{"compound": "Ca-Rh-Ga compound CaRh2Ga2", "space_group": "P4/nmm", "method": "r²SCAN", "ΔEf [eV per atom]": -0.76}
{"compound": "sodium scandium ruthenium oxide Na4Sc3RuO8", "space_group": "R-3m", "method": "r²SCAN", "ΔEf [eV per atom]": -2.65}
{"compound": "Sc5RuGa2", "space_group": "Pbam", "method": "r²SCAN", "ΔEf [eV per atom]": -0.55}
{"compound": "lanthanum yttrium telluride La2YTe4", "space_group": "I-42d", "method": "r2SCAN+rVV10", "ΔEf [eV per atom]": -1.76}
{"compound": "PuIClF", "space_group": "R3m", "method": "r2SCAN+rVV10", "ΔEf [eV per atom]": -2.71}
{"compound": "Ca-Au-Ga compound Ca2AuGa2", "space_group": "C2/m", "method": "r²SCAN", "ΔEf [eV per atom]": -0.66}
{"compound": "Sr-Ni-Pd-Ga compound SrNiPdGa", "space_group": "R3m", "method": "r²SCAN", "ΔEf [eV per atom]": -0.52}
{"compound": "Sc-Ni-Zn-In compound ScNiZnIn", "space_group": "F-43m", "method": "r²SCAN", "ΔEf [eV per atom]": -0.38}
{"compound": "Hf-Pt compound HfPt2", "space_group": "Cmcm", "method": "r²SCAN", "ΔEf [eV per atom]": -1.11}
{"compound": "Mn8PoO16", "space_group": "P-1", "method": "r2SCAN+U", "ΔEf [eV per atom]": -1.78}
{"compound": "Li-Hg compound Li3Hg", "space_group": "Fm-3m", "method": "r²SCAN", "ΔEf [eV per atom]": -0.28}
{"compound": "potassium sodium aluminum oxide KNa2AlO3", "space_group": "Pnma", "method": "r²SCAN", "ΔEf [eV per atom]": -2.24}
{"compound": "beryllium iron fluoride Be2FeF6", "space_group": "C2/c", "method": "r2SCAN+U", "ΔEf [eV per atom]": -3.16}
{"compound": "Sr2MgIn3Al4", "space_group": "P-4m2", "method": "r²SCAN", "ΔEf [eV per atom]": -0.30}
{"compound": "Pt2GeSi", "space_group": "Pmc21", "method": "r²SCAN", "ΔEf [eV per atom]": -0.57}
{"compound": "sodium neodymium yttrium sulfide Na3NdY2S6", "space_group": "C2/m", "method": "r²SCAN", "ΔEf [eV per atom]": -2.12}
{"compound": "CaOs4Si2", "space_group": "Cmmm", "method": "r²SCAN", "ΔEf [eV per atom]": -0.44}
{"compound": "C18H12N2O2", "space_group": "P-1", "method": "r2SCAN+rVV10", "ΔEf [eV per atom]": 0.01}
{"compound": "Mg-Ni-Al compound MgNi5Al6", "space_group": "Cmmm", "method": "r²SCAN", "ΔEf [eV per atom]": -0.50}
{"compound": "rubidium lanthanum copper fluoride RbLaCu2F8", "space_group": "I422", "method": "r²SCAN", "ΔEf [eV per atom]": -2.91}
{"compound": "calcium actinium aluminum sulfide CaAcAlS4", "space_group": "P2_1/m", "method": "r²SCAN", "ΔEf [eV per atom]": -2.05}
{"compound": "Ti-Rh-Zn compound TiRh5Zn2", "space_group": "I4/mmm", "method": "r²SCAN", "ΔEf [eV per atom]": -0.53}
{"compound": "Ba-Sn compound Ba3Sn", "space_group": "P6_3/m", "method": "r²SCAN", "ΔEf [eV per atom]": -0.52}
{"compound": "Ba-Rh-Au-Ga compound Ba2RhAuGa", "space_group": "P4/nmm", "method": "r²SCAN", "ΔEf [eV per atom]": -0.68}